Calculated properties

monoclinic HfO2, space group P21/c, doped with gadolinium (6.25% of cation sites) and containing 1.56% compensating oxygen vacancies, coherent with the (001) plane of the polar phase at +1% biaxial strain, in its own most stable orientation, one SQS supercell (Hf30Gd2O63)
functional: LDA
remark: not checked against measurements
energy relative to the polar Pca21 film: -33.2 meV per formula unit

polar orthorhombic (Pca21) Hf0.5Zr0.5O2 with Sr on 3.12% of the cation sites and compensating vacancies on 1.56% of the O sites, coherent with the (111) plane of the polar phase at -1% biaxial strain, in its own most stable orientation, one SQS supercell (Zr16Hf15SrO63)
functional: PBEsol
remark: not checked against measurements
energy relative to the polar Pca21 film: 0.0 meV per formula unit